Simulation summary

CoNiCu2 [P3m1, No. 156], neutral Cu monovacancy (next to 3 Co and 9 Cu), 36-atom cell, from the pure elements by MS-B86bl (remark: doubtful: it includes the strain energy of another functional's geometry) -> E_f 1.25 eV
Ru2NiAgAl6 [Amm2, No. 38], neutral Ru monovacancy (next to 9 Al, 1 Ni and 4 Ru), 30-atom cell, from the pure elements by PET-OMat-S (machine-learned potential) -> E_f 1.96 eV
Cs3ReO4 [Imm2, No. 44], F substitutional on O (5-fold site), 1 in 16 by HSE -> theoretical widest DOS gap near the Fermi level E_F 2.817 eV, theoretical energy gap between occupied and unoccupied states 2.817 eV, total spin magnetic moment of the cell 1 μB, maximum spin magnetic moment on a single atom 0.442 μB
Ti5In4 [I4/mmm, No. 139] by HSE -> theoretical E_gap 0.00 eV